First-principles data

| Compound | Space group | Case | Theory | Remark | Result |
|---|---|---|---|---|---|
| LaAlH6 | R-3m | (10-10) surface, ending in H over 2 H and LaAl | r2SCAN meta-GGA | - | filled surface states above valence top 0.25 eV; tensile surface stress averaged over directions 0.8 N/m |
| (010)-oriented triclinic C12H10Eu2O16 surface | P-1, #2 | top layer O, then O and EuH | r²SCAN+rVV10 | - | filled surface states above valence top 0.22 eV; tensile surface stress averaged over directions 0.4 N/m |
| (001)-oriented alpha-barium aluminum pentafluoride surface | - | top layer 2 F, then Ba | r2SCAN meta-GGA | - | filled surface states above valence top 0.20 eV; tensile surface stress averaged over directions 0.8 N/m |
| (100)-oriented orthorhombic KNiPO4·H2O surface | Pmn21, #31 | top layer O, then H | r²SCAN+U | - | filled surface states above valence top 0.29 eV; empty surface states below conduction bottom 0.74 eV; tensile surface stress averaged over directions -0.3 N/m |
| hexagonal YScO3 (yttrium orthoscandate) | P63cm, #185 | (10-10) surface, top layer O, then YScO, O and YScO3 | r2SCAN meta-GGA | - | filled surface states above valence top 0.21 eV; tensile surface stress averaged over directions 1.0 N/m |
| KBrO4 | Pnma | (100) surface, ending in O over K | r2SCAN meta-GGA | - | filled surface states above valence top 0.17 eV; tensile surface stress averaged over directions 0.2 N/m |
| (11-1)-oriented M'-type lutetium orthotantalate surface | - | top layer O, then O, O and TaO | r2SCAN meta-GGA | - | filled surface states above valence top 0.35 eV; tensile surface stress averaged over directions 2.9 N/m |
| K-phase YSiO2N | C2/c | (010) surface, ending in 4 O over Y, half a plane of Y and 2 Si | r2SCAN meta-GGA | - | filled surface states above valence top 0.70 eV; empty surface states below conduction bottom 2.13 eV; tensile surface stress averaged over directions 0.4 N/m |
| LiSrBO3 | P21/c | (010) surface, ending in O over Li | r2SCAN meta-GGA | - | filled surface states above valence top 0.61 eV; empty surface states below conduction bottom 0.72 eV; tensile surface stress averaged over directions 1.5 N/m |
| (131)-oriented monoclinic Hf2Mg3N6Zr surface | C2/m, #12 | top layer Hf2Mg3N6Zr, then Hf2Mg3N6Zr | r2SCAN meta-GGA | - | filled surface states above valence top 0.12 eV; tensile surface stress averaged over directions 3.2 N/m |
| tetragonal KBH4 (potassium tetrahydridoborate) | P42/nmc, #137 | (100) surface, top layer H, then KBH2 | r2SCAN meta-GGA | - | filled surface states above valence top 0.38 eV; tensile surface stress averaged over directions 0.1 N/m |
| KTl2MoF6 | Fm-3m | (110) surface, ending in 2 F over KTl2MoF2 | r²SCAN+U | - | filled surface states above valence top 0.15 eV; tensile surface stress averaged over directions 0.5 N/m |
| SrB2S4 | R-3 | (0001) surface, ending in Sr over 3 S | r2SCAN meta-GGA | - | filled surface states above valence top 0.67 eV; tensile surface stress averaged over directions -0.8 N/m |
| cubic Li2O (dilithium oxide) | Fm-3m, #225 | (110) surface, top layer half a plane of Li2O, then Li2O | r2SCAN meta-GGA | - | filled surface states above valence top 0.31 eV; empty surface states below conduction bottom 1.97 eV; tensile surface stress averaged over directions 0.7 N/m |
| (100)-oriented orthorhombic BaCoO5Tm2 surface | Pnma, #62 | top layer 2 O, then Tm | r²SCAN+U | 4f levels left out | filled surface states above valence top 0.24 eV; tensile surface stress averaged over directions -0.1 N/m |
| (110)-oriented rock-salt rubidium fluoride surface | - | top layer half a plane of RbF, then RbF | r2SCAN meta-GGA | - | filled surface states above valence top 0.31 eV; tensile surface stress averaged over directions 0.2 N/m |